r²SCAN+rVV10 run on a shorted capacitor of tetragonal (P4mm) KNbO3 (001) between Ir-ended IrAl(001) electrodes, 17 cation planes thick, ending in KO, CsCl-type IrAl strained to fit the film, abrupt single-domain model, planes counted from the interface that the polarization points away from (remark: not checked against measurements; the electrode is strained by up to 6.1%) finished: mean Bader charge per cation in cation plane 13 = 0.83 e, mean Bader charge per cation in cation plane 14 = 2.86 e, mean Bader charge per cation in cation plane 15 = 0.83 e, mean Bader charge per cation in cation plane 16 = 2.80 e, mean Bader charge per cation in cation plane 17 = 0.78 e